Simulation summary

GGA-PBEsol run on monoclinic Au5Ag2Zn5 (space group C2/m), neutral Zn-on-Au antisite (next to 2 Ag, 3 Au and 7 Zn), 36-atom supercell, elemental reference states finished: formation energy = 0.32 eV
GGA-PBEsol run on tetragonal BaMg4GeSi2 (space group P4/mmm), neutral Mg-on-Si antisite, 32-atom supercell, elemental reference states finished: formation energy = 1.59 eV
r²SCAN run on hexagonal Y6AlSb2 (space group P-62m), neutral vacancy on the Y sublattice (11-fold site), 27-atom supercell, elemental reference states finished: formation energy = 1.80 eV
MACE-MPA-0 (machine-learned potential) run on monoclinic Hf2ZrSnSe8 (space group P2/m), neutral Li interstitial defect, 24-atom supercell, elemental reference states (remark: doubtful: it includes the strain energy of another functional's geometry) finished: formation energy = -1.89 eV
r²SCAN run on trigonal Y3NiIn3Si2 (space group P31m), neutral vacancy on the Y sublattice, 27-atom supercell, elemental reference states finished: formation energy = 2.77 eV
r²SCAN run on monoclinic Ni3Cu (space group C2/m), neutral vacancy on the Ni sublattice (next to 4 Cu and 8 Ni), supercell size: 36 atoms, chemical potential limit: Cu-rich finished: formation energy = 1.44 eV
HSE run on monoclinic V2Ru3Ir3 (space group Pm), neutral vacancy on the Ir sublattice (site 1 of 3), 32-atom supercell, elemental reference states (remark: doubtful: it includes the strain energy of another functional's geometry) finished: formation energy = 3.37 eV
GAM run on orthorhombic Co3Ni3Si4 (space group Pmm2), neutral vacancy on the Si sublattice (site 2 of 4), 30-atom supercell, elemental reference states (remark: doubtful: it includes the strain energy of another functional's geometry) finished: formation energy = 3.29 eV
optB88-vdW run on tetragonal Cd3Zn2Te5 (space group I-4m2), neutral Zn-on-Te antisite (site 3 of 3), 30-atom supercell, elemental reference states (remark: doubtful: it includes the strain energy of another functional's geometry) finished: formation energy = 2.55 eV
HSE run on hexagonal CaAuAs (space group P63mc), neutral vacancy on the Au sublattice, 24-atom supercell, elemental reference states (remark: doubtful: it includes the strain energy of another functional's geometry) finished: formation energy = 0.26 eV
GGA-PBEsol run on rhombohedral Zr2VAl3 (space group R-3m), neutral Zr-on-vanadium antisite, 24-atom supercell, elemental reference states finished: formation energy = 0.36 eV
LDA run on triclinic SbBrCl3 (space group P1), neutral vacancy on the Br sublattice (site 1 of 2), 30-atom supercell, elemental reference states (remark: doubtful: it includes the strain energy of another functional's geometry) finished: formation energy = 1.00 eV
r²SCAN run on orthorhombic Ca2SnS4 (space group Ama2), neutral vacancy on the S sublattice (site 3 of 3), 28-atom supercell, elemental reference states finished: formation energy = 1.42 eV
GGA-PBEsol run on Hf3Ti2Pt3 (space group P63/mcm), neutral Hf vacancy, 32-atom cell, from the pure elements finished: formation energy = 3.57 eV
GGA-PBEsol run on hexagonal Rh6In3B2Sn2 (space group P-62m), neutral vacancy on the Rh sublattice, 26-atom supercell, elemental reference states finished: formation energy = 1.92 eV
HSE06+D3(BJ) run on trigonal HfZrSe3Te (space group P-3m1), neutral vacancy on the Zr sublattice, 36-atom supercell, elemental reference states (remark: doubtful: it includes the strain energy of another functional's geometry) finished: formation energy = 5.73 eV
LDA run on monoclinic Bi3PS3 (space group P21/m), neutral vacancy on the Bi sublattice (next to 3 P and 3 S), 28-atom supercell, elemental reference states (remark: doubtful: it includes the strain energy of another functional's geometry) finished: formation energy = 3.55 eV
r²SCAN run on cubic TbNi4Au (space group F-43m), neutral Au-on-Ni antisite, 24-atom supercell, elemental reference states finished: formation energy = -0.24 eV
WC run on rhombohedral La6Rh2CoAu (space group R3), neutral vacancy on the La sublattice (site 1 of 2), 30-atom supercell, elemental reference states (remark: doubtful: it includes the strain energy of another functional's geometry) finished: formation energy = 1.63 eV
MACE-MPA-0 (machine-learned potential) run on NbPt7 (space group C2/m), neutral Pt vacancy (next to 1 Nb and 11 Pt), 32-atom cell, Pt-rich finished: formation energy = 1.54 eV
r²SCAN run on tetragonal Ca2Pd4CuAs3 (space group P-4m2), neutral Ca-on-Pd antisite (site 2 of 3), 30-atom supercell, elemental reference states finished: formation energy = -0.65 eV
BEEF-vdW run on Sc2Co6B (space group Fm-3m), neutral Co vacancy, 36-atom cell, from the pure elements (remark: doubtful: it includes the strain energy of another functional's geometry) finished: formation energy = 0.78 eV
TM run on orthorhombic Zr3Ge2SiN8 (space group Imm2), neutral vacancy on the Ge sublattice, 28-atom supercell, elemental reference states (remark: doubtful: it includes the strain energy of another functional's geometry) finished: formation energy = 3.08 eV
r²SCAN+SOC run on monoclinic HfTa2Nb2C5 (space group C2/m), neutral vacancy on the C sublattice (next to 1 Hf, 3 Nb and 2 Ta), 30-atom supercell, elemental reference states (remark: doubtful: it includes the strain energy of another functional's geometry) finished: formation energy = 0.66 eV
r²SCAN+rVV10 run on tetragonal Ir2Ni4In2C (space group P4/mmm), neutral In-on-Ir antisite, 36-atom supercell, elemental reference states finished: formation energy = 1.45 eV
vdW-DF2 run on In3Ga3N4As2 (space group Cm), neutral In vacancy (next to 1 N), 36-atom cell, from the pure elements (remark: doubtful: it includes the strain energy of another functional's geometry) finished: formation energy = -1.94 eV
GGA-PBEsol run on TaRuPt2 (space group P4/mmm), neutral Pt-on-Ru antisite, 32-atom cell, from the pure elements finished: formation energy = -0.30 eV
AM05 run on YbNi4Au (space group F-43m), neutral Ni vacancy, 24-atom cell, from the pure elements (remark: doubtful: it includes the strain energy of another functional's geometry) finished: formation energy = 1.40 eV
r²SCAN run on monoclinic Mo3Re2S7Te3 (space group Cm), neutral vacancy on the S sublattice (site 4 of 7), 30-atom supercell, elemental reference states (remark: doubtful: it includes the strain energy of another functional's geometry) finished: formation energy = 2.12 eV
HSE run on orthorhombic Ga2Al5P7 (space group Imm2), neutral vacancy on the Al sublattice (site 3 of 3), 28-atom supercell, elemental reference states (remark: doubtful: it includes the strain energy of another functional's geometry) finished: formation energy = 5.92 eV
LDA run on Cu4GaTe5 (space group Cm), neutral Ga-on-Cu antisite (site 1 of 4), 30-atom cell, from the pure elements (remark: doubtful: it includes the strain energy of another functional's geometry) finished: formation energy = -0.88 eV
rVV10 run on trigonal TaTi2Sn2Se10 (space group P3m1), neutral vacancy on the Sn sublattice (site 1 of 2), 45-atom supercell, elemental reference states finished: formation energy = 3.22 eV